DFT results

r2SCAN+rVV10 gives an α-In2Se3-type monolayer of GaInSe3 (Se-Ga-Se-In-Se from the bottom) (relaxed from a polar start, fourfold metal below and sixfold above) (remark: not checked against measurements) a closest Ga–Se contact around 4-coordinate Ga of 2.32 Å, a d_max(Ga–Se) for 4-coordinated Ga of 2.50 Å, a closest In–Se contact around 6-coordinate In of 2.64 Å and a d_max(In–Se) for 6-coordinated In of 2.84 Å.